{"formula": "SrZn5", "sg": "F-43m", "xc": "r2SCAN+SOC", "N(E) within ~0.2 eV of E_F [states/eV per atom]": 0.350}
{"formula": "TaMoSi3C5", "sg": "R3m", "xc": "DFT-r2SCAN", "N(E) within ~0.2 eV of E_F [states/eV per atom]": 0.348}
{"formula": "Cu3AsTe2Se2", "sg": "C2", "xc": "DFT-r2SCAN", "N(E) within ~0.2 eV of E_F [states/eV per atom]": 0.305}
{"formula": "Sr2ZnAl6", "sg": "C2/m", "case": "in the Ca2ZnAl6 lattice", "xc": "DFT-HSE06", "N(E) within ~0.2 eV of E_F [states/eV per atom]": 0.288}
{"formula": "Li3Ga", "sg": "Fm-3m", "case": "P = 3 GPa", "xc": "HSEsol", "N(E) within ~0.2 eV of E_F [states/eV per atom]": 0.316, "average v_F [10⁵ m/s]": 9.863}
{"formula": "IrGe", "sg": "P213", "xc": "DFT-PBEsol", "N(E) within ~0.2 eV of E_F [states/eV per atom]": 0.174, "G_H [GPa]": 58.69, "E_Hill [GPa]": 162.2, "single-crystal elastic constant C11 [GPa]": 316.3, "single-crystal elastic constant C12 [GPa]": 184.8, "single-crystal elastic constant C44 [GPa]": 54.41}
{"formula": "NiGe", "sg": "P63/mmc", "xc": "DFT (LDA)", "N(E) within ~0.2 eV of E_F [states/eV per atom]": 0.487, "average v_F [10⁵ m/s]": 6.771}
{"formula": "CaPt2SiGe", "sg": "I4mm", "xc": "LAK", "N(E) within ~0.2 eV of E_F [states/eV per atom]": 0.457}
{"formula": "Zr2Fe2Al", "sg": "Immm", "xc": "DFT-PBEsol", "N(E) within ~0.2 eV of E_F [states/eV per atom]": 0.753, "G_H [GPa]": 50.16, "E_Hill [GPa]": 135.9, "Voigt-Reuss-Hill Poisson ratio ν_VRH": 0.354, "speed of sound (longitudinal, polycrystalline) [km s⁻¹]": 5.727, "polycrystalline transverse sound velocity [km s⁻¹]": 2.720}
{"formula": "WIr3", "sg": "Pm-3m", "xc": "DFT-r2SCAN", "N(E) within ~0.2 eV of E_F [states/eV per atom]": 0.662, "average v_F [10⁵ m/s]": 4.757, "isotropically averaged Drude plasma energy [eV]": 5.786, "ρ_0λ averaged over transport directions [10⁻¹⁶ Ω m²]": 8.579}
{"formula": "Hf2CS", "sg": "R-3m", "case": "in the Hf2CSe lattice", "xc": "r2SCAN-L", "N(E) within ~0.2 eV of E_F [states/eV per atom]": 0.322, "average v_F [10⁵ m/s]": 3.791}
{"formula": "RuCd2", "sg": "P4/mmm", "case": "in the RuIn2 lattice", "xc": "rSCAN", "remark": "doubtful: the cells may be in different spin or electronic states, so their differences needn't come from the stated change", "N(E) within ~0.2 eV of E_F [states/eV per atom]": 0.834, "average v_F [10⁵ m/s]": 4.032}
{"formula": "TaNbWRu3", "sg": "Pm", "xc": "HSE12", "N(E) within ~0.2 eV of E_F [states/eV per atom]": 0.174}
{"formula": "Y2SiBr2", "sg": "R-3m", "xc": "DFT (LDA)", "N(E) within ~0.2 eV of E_F [states/eV per atom]": 0.179, "G_H [GPa]": 15.52, "E_Hill [GPa]": 40.01, "single-crystal elastic constant C11 [GPa]": 68.32, "single-crystal elastic constant C12 [GPa]": 26.55, "single-crystal elastic constant C13 [GPa]": 16.55}
{"formula": "AgInTe2", "sg": "R-3m", "case": "in the AgBiTe2 lattice", "xc": "DFT (LDA)", "remark": "doubtful", "N(E) within ~0.2 eV of E_F [states/eV per atom]": 0.572}
{"formula": "SrMgSb", "sg": "I4/mmm", "case": "in the CaMgSb lattice", "xc": "DFT-r2SCAN", "N(E) within ~0.2 eV of E_F [states/eV per atom]": 0.222}
{"formula": "Ag4SnSb", "sg": "P4mm", "xc": "DFT-r2SCAN", "N(E) within ~0.2 eV of E_F [states/eV per atom]": 0.300, "G_H [GPa]": 15.99, "E_Hill [GPa]": 44.88, "single-crystal elastic constant C11 [GPa]": 98.92, "single-crystal elastic constant C12 [GPa]": 58.64, "single-crystal elastic constant C13 [GPa]": 65.34}
{"formula": "ScNiGe", "sg": "P6_3mc", "case": "in the ScNiSn lattice", "xc": "DFT-HSE06", "N(E) within ~0.2 eV of E_F [states/eV per atom]": 0.745}
{"formula": "Rh2CuGa", "sg": "Fm-3m", "xc": "rSCAN", "N(E) within ~0.2 eV of E_F [states/eV per atom]": 0.897, "average v_F [10⁵ m/s]": 3.853}
{"formula": "Lu2NS", "sg": "R3m", "case": "on the lattice of Sc2NS", "xc": "AM05", "N(E) within ~0.2 eV of E_F [states/eV per atom]": 0.346, "average v_F [10⁵ m/s]": 4.663}
{"formula": "Cd2ScPd2", "sg": "C2/m", "xc": "DFT-r2SCAN", "N(E) within ~0.2 eV of E_F [states/eV per atom]": 0.446}
{"formula": "SrCuZn", "sg": "P4/nmm", "xc": "DFT-PBEsol", "N(E) within ~0.2 eV of E_F [states/eV per atom]": 0.584, "isotropically averaged Drude plasma energy [eV]": 4.716, "Drude ħω_p (ab-plane component) [eV]": 5.365, "intraband plasma energy for polarisation parallel to the c axis [eV]": 3.027, "ρ_0λ averaged over transport directions [10⁻¹⁶ Ω m²]": 14.37, "(ρλ)_ab [10⁻¹⁶ Ω m²]": 11.43}
{"formula": "Ta4CuGa", "sg": "I422", "xc": "TM", "N(E) within ~0.2 eV of E_F [states/eV per atom]": 0.639}
{"formula": "Pt2AuZn", "sg": "Pmm2", "xc": "rMS-RPBEl", "N(E) within ~0.2 eV of E_F [states/eV per atom]": 0.456, "average v_F [10⁵ m/s]": 5.766}